At the r²SCAN+rVV10 level, InSbS$_{3}$ (#11) shows a density of 4.60 g/cm³, an energy above competing phases of 43 meV/atom and a cohesive energy of 3.45 eV/atom. At the DFT (r2SCAN) level, the (001) Ag$_{6}$ZnIn$_{2}$ surface (#63) shows a work function of 4.48 eV. According to r²SCAN+rVV10, Sc3S4 (C2/m) has a net moment of 0.00 μB per atom. According to Boltzmann equation in r²SCAN, BaLa$_{2}$PtO$_{5}$ (#127) has a share of the lattice thermal conductivity that is tunnelling between modes at 300 K by the Boltzmann equation in r2SCAN of 17.19 %, a ratio of the best direction's lattice thermal conductivity to the worst's at 300 K by the Boltzmann equation in r2SCAN of 1.12, a lattice thermal conductivity in its worst direction at 300 K by the Boltzmann equation in r2SCAN of 2.46 W/(m K), a mean width of the phonons, as a share of their frequency, at 300 K by the Boltzmann equation in r2SCAN of 3.05 % and a mean lattice thermal conductivity in r2SCAN at 300 K of 2.56 W/(m K). According to DFT (r2SCAN), LaIn$_{3}$S$_{6}$ (#11) has an electronic permittivity by r2SCAN of 7.59. At the DFT (r2SCAN) level, the (011) Fe$_{13}$Sn$_{2}$ surface (#2) shows a surface energy of 1.78 J/m². At the r²SCAN+U level, Ca$_{2}$CrNbO$_{6}$ (#14) shows a volume of 11.5 Å³ per atom. According to phonons alone in r²SCAN, at 300 K, Sc$_{4}$GaS$_{2}$ (#63) has a mean free path of electrons at 300 K in r2SCAN of 2.6 nm. At the DFT (r2SCAN) level, Hf2ZrN4 (C2/m) shows a net moment of 0.00 μB per atom. At the PBEsol+DMFT at 600 K with no U on the anions level, CaFeO$_{2}$ (#166) shows a photon energy at which an insulator's absorption reaches 5 per μm by DMFT of 3.3 eV, an absorption coefficient at 633 nm by DMFT of 0.0 per μm, a reflectance at 633 nm by DMFT of 13 %, a gap of the paramagnet in DMFT's optics of 2.1 eV and a solar absorptance of an insulator's 200 nm film by DMFT of 7 %. At the a photodiode's simulation (drift-diffusion, with HSE06's gap and AMSET on r²SCAN's bands) level, Ag$_{2}$BiO$_{3}$ (#34) shows a photodiode bandwidth of 0.63 GHz, a bandwidth-efficiency product of 0.63 GHz, a saturation current density of 53.5 A/cm² and a quantum efficiency at 193 nm of 100 %. At the G0W0 from r²SCAN, with spin-orbit coupling where it matters, averaged at 300 K, over all directions level, TlLaO$_{3}$ (#11) shows a mean hole mass by G0W0 of 2.34 mₑ. According to r²SCAN+rVV10, from the Fermi surface, BaBi$_{2}$ (#63) has a mean plasma frequency of 3.85 eV. According to AMSET without the carriers' screening of phonons (r²SCAN's bands fitted to HSE06's, with spin-orbit coupling), Na$_{2}$AuAs (#63) has a mobility of holes at 600 K by AMSET of 21 cm²/(V s), a peak power factor with holes at 600 K by AMSET of 17.3 μW/(cm K²), a Seebeck coefficient with 10¹⁹ holes per cm³ at 600 K by AMSET of 431 μV/K, a peak figure of merit with holes at 600 K for an assumed lattice of 0.75, a mobility of holes at 600 K by AMSET along the second-best axis of 5 cm²/(V s) and a rate at which polar phonons scatter holes in the pure crystal at 600 K of 157.0 per ps. According to DFT (r2SCAN), InV$_{2}$Cl$_{6}$ (#162) has an energy of formation of -1.53 eV per atom. At the phonons alone in PBEsol, at 300 K, with spin-orbit coupling level, rock-salt HfC shows a phonon-limited resistivity at 300 K, with spin-orbit coupling of 15.30 μΩ cm and a mean free path of electrons at 300 K, with spin-orbit coupling of 24.6 nm.